- SrPb$_2$O$_2$Br$_2$ (C2/m): LDA (remark: doubtful) harmonic mean of the directional hole effective masses 2.679 m_0
- Al$_6$AsSb$_5$ (P3m1): LDA harmonic mean of the directional hole effective masses 0.186 m_0
- In4Ga2P3As3 (P3m1): MGGAC harmonic mean of the directional hole effective masses 0.217 m_0
- Cu$_2$CdSnSeS$_3$ (Cm): HSE06 harmonic mean of the directional hole effective masses 0.328 m_0, mixing enthalpy with respect to I$\bar{4}$2m Cu$_2$CdSnSe$_4$ and I$\bar{4}$2m Cu$_2$CdSnS$_4$ 3.233 meV/atom
- ZrTi2Pt3Si3 (P3m1): LDA harmonic mean of the directional hole effective masses 0.672 m_0
- Sr2PbS4 (P21/m): PBEsol harmonic mean of the directional hole effective masses 0.448 m_0
- BeAlSiP$_3$ (Cc): r²SCAN+D3(BJ) harmonic mean of the directional hole effective masses 0.448 m_0
- ordered In$_{0.25}$Ga$_{0.25}$Al$_{0.5}$Sb$_{0.75}$As$_{0.25}$ (Cm): TASK harmonic mean of the directional hole effective masses 0.134 m_0
- Ba$_4$PBiO (I4mm): r2SCAN harmonic mean of the directional hole effective masses 0.321 m_0
- Sc2O2S (P-3m1): TM harmonic mean of the directional hole effective masses 0.755 m_0
- SrPtO3 (P6322): r2SCAN harmonic mean of the directional hole effective masses 2.214 m_0, max. Γ phonon freq. (computed cell) 631.1 cm⁻¹
- ordered Na$_{0.8}$K$_{0.2}$I (Immm): r2SCAN harmonic mean of the directional hole effective masses 0.906 m_0
- ordered Mg$_{0.5}$Cd$_{0.25}$Zn$_{0.25}$Se (Amm2): r2SCAN harmonic mean of the directional hole effective masses 0.472 m_0
- BaCd$_2$Pb$_3$S$_6$ (C2/m): WC (remark: doubtful) harmonic mean of the directional hole effective masses 0.512 m_0
- GaScInN3 (Imm2): LDA harmonic mean of the directional hole effective masses 0.466 m_0
- Al$_4$BN$_5$ (R3m): r2SCAN harmonic mean of the directional hole effective masses 0.729 m_0